First-principles data

Substitutional Te on the O site in monoclinic HfO₂ (on the O site with 4 Hf neighbours at a mean 2.20 Å, net spin 1 μB at charge +5 and 0 μB at charge +4, in a metastable form at charge +5) was studied in DFT-r2SCAN (remark: it has rearranged away from the named sites; one charge is never the lowest (negative U); an unsure charge correction; such energies were too low in their lab check), where its vertical emission energy if radiative (electron capture at charge +5) equals 3.49 eV.